Simulation summary

| compound | symmetry | case | functional | remark | energy per atom referenced to the Cmmm structure [meV atom⁻¹] |
|---|---|---|---|---|---|
| Co-Cu compound CoCu | R3̄m | - | PBE | doubtful: it includes the strain energy of another functional's geometry | -49.60 |
| CdIn | Pm-3m | - | PET-OMAD-S (machine-learned potential) | - | 21.74 |
| Ag-Zr compound AgZr₂ | I4/mmm | - | AM05 | doubtful: it includes the strain energy of another functional's geometry | -151.2 |
| Ni-Ag compound NiAg | Pm3̄m | - | revPBE | doubtful: it includes the strain energy of another functional's geometry | -9.22 |
| Ag-Al compound AgAl | R3̄m | R3̄m starting geometry | PET-MAD-S 1.6 (machine-learned potential) | - | -40.54 |
| Co-Ag compound CoAg | Pm3̄m | - | LDA | doubtful: it includes the strain energy of another functional's geometry | 30.51 |
| Ru-Co compound RuCo | Pm3̄m | - | PET-OMat-S (machine-learned potential) | - | -55.69 |
| WAg | Pm-3m | - | PET-OMat-S (machine-learned potential) | - | 526.3 |
| B2 WMo | Pm-3m | - | r2SCAN | doubtful: it includes the strain energy of another functional's geometry | -0.22 |
| Ta-W compound TaW | R3̄m | - | RPBE | doubtful: it includes the strain energy of another functional's geometry | 434.7 |
| tantalum oxide (Ta₂O₅) | I4/mmm | - | PBEsol | doubtful: it includes the strain energy of another functional's geometry | 178.6 |
| Mn-Fe compound MnFe₃ | P6̄m2 | - | PBE | doubtful: it includes the strain energy of another functional's geometry | -75.80 |
| tantalum selenide (Ta₂Se₅) | P2/m | - | PET-MAD-S 1.6 (machine-learned potential) | - | -7.38 |
| niobium oxide (Nb₂O₅) | Pbam | - | r2SCAN | doubtful: it includes the strain energy of another functional's geometry | 67.52 |
| RuCu | R-3m | - | PBE | doubtful: it includes the strain energy of another functional's geometry | -101.6 |
| Mo-Mn compound MoMn | R3̄m | - | LAK | not the ground state; doubtful: it includes the strain energy of another functional's geometry | 269.4 |